tetragonal ordered Si₀.₅Ge₀.₅O₂ (space group #109), uniaxially strained by -2% along [001] | GGA-PBEsol | lowest optical phonon frequency at Γ (imaginary shown as negative) 177.1 cm⁻¹
Pb2MgS2Se (space group P3m1) | GGA-PBEsol | lowest optical phonon frequency at Γ (imaginary shown as negative) 48.52 cm⁻¹
NaLiTa2Se6 (space group R3) | DFT-LDA | lowest optical phonon frequency at Γ (imaginary shown as negative) -25.74 cm⁻¹
WTe₂ (tungsten telluride), isolated sheet, uniaxially strained in-plane by +0.8%, normal to a shortest lattice vector | CHGNet 0.3.0 (machine-learned potential) | lowest optical phonon frequency at Γ (imaginary shown as negative) 85.11 cm⁻¹